Computed values

ZrV2N (P4/nmm) was studied in PET-MAD-S 1.6 (machine-learned potential), where its lowest zone-center optical phonon frequency (negative if imaginary) equals 105.2 1/cm.

Within CHGNet 0.3.0 (machine-learned potential), PtS (P42/mmc) (-1.5% uniaxial strain along [100]) is found to have a lowest zone-center optical phonon frequency (negative if imaginary) of -139.3 1/cm.

Within GGA-PBEsol, Ba2CuO2F2 (I4/mmm) is found to have a lowest zone-center optical phonon frequency (negative if imaginary) of 82.60 1/cm.

TiMo2TaSi4 (Pmm2) was studied in HSE, where its lowest zone-center optical phonon frequency (negative if imaginary) equals 85.83 1/cm.

Within PET-OMAD-S (machine-learned potential), KBiSSe (R3m) is found to have a lowest zone-center optical phonon frequency (negative if imaginary) of 72.01 1/cm, a κ_l,avg (300 K) of 1.634 W m-1 K-1, a phonon thermal conductivity perpendicular to the c-axis at room temperature of 1.960 W m-1 K-1, a lattice thermal conductivity in the c direction at room temperature of 0.983 W m-1 K-1 and a mean phonon thermal conductivity κ_ph at room temperature, excluding phonon-isotope scattering of 1.639 W m-1 K-1.

bcc SF6 (Im-3m) (under 2 GPa) was studied in rVV10, where its lowest zone-center optical phonon frequency (negative if imaginary) equals -67.60 1/cm.

VS2 (Pa-3) was studied in r²SCAN, where its lowest zone-center optical phonon frequency (negative if imaginary) equals 153.7 1/cm.

Within HSE, SrYScTe4 (P2/m) (+0.8% biaxial strain parallel to (001)) is found to have a lowest zone-center optical phonon frequency (negative if imaginary) of 47.80 1/cm.

Within r²SCAN, CuCdGaS3 (Cm) (-3% biaxial strain parallel to (001)) is found to have a lowest zone-center optical phonon frequency (negative if imaginary) of 53.72 1/cm.

BaAl2S4 (I422) was studied in GGA-PBEsol, where its lowest zone-center optical phonon frequency (negative if imaginary) equals 45.62 1/cm, its average electronic part of the relative permittivity equals 4.657, its κ_l,avg (300 K) equals 4.204 W m-1 K-1, its phonon thermal conductivity perpendicular to the c-axis at room temperature equals 2.027 W m-1 K-1, its lattice thermal conductivity in the c direction at room temperature equals 8.557 W m-1 K-1 and its mean phonon thermal conductivity κ_ph at room temperature, excluding phonon-isotope scattering equals 4.231 W m-1 K-1.

B7N4P3 (I-4m2) (under 4.5 GPa) was studied in r²SCAN, where its lowest zone-center optical phonon frequency (negative if imaginary) equals 196.0 1/cm, its κ_l,avg (300 K) equals 120.5 W m-1 K-1, its phonon thermal conductivity perpendicular to the c-axis at room temperature equals 146.1 W m-1 K-1 and its mean phonon thermal conductivity κ_ph at room temperature, excluding phonon-isotope scattering equals 131.7 W m-1 K-1.

PbMgSnTe3 (Imm2) was studied in MACE-MPA-0 (machine-learned potential), where its lowest zone-center optical phonon frequency (negative if imaginary) equals -44.47 1/cm.

rhombohedral Ni3C (-1.2% biaxial strain parallel to (0001)) was studied in MACE-MPA-0 (machine-learned potential), where its lowest zone-center optical phonon frequency (negative if imaginary) equals 120.0 1/cm.

Ca2Zn3 (Immm) was studied in MACE-MPA-0 (machine-learned potential), where its lowest zone-center optical phonon frequency (negative if imaginary) equals 63.91 1/cm.

Within GGA-PBEsol, Ca2SrZr2O7 (I4/mmm) is found to have a lowest zone-center optical phonon frequency (negative if imaginary) of -126.1 1/cm, an average electronic part of the relative permittivity of 4.412, a direction-averaged n(0) of 2.101 and a n_e − n_o of 0.037.

InGaAsP (P-4m2) was studied in GGA-PBEsol, where its lowest zone-center optical phonon frequency (negative if imaginary) equals 48.38 1/cm.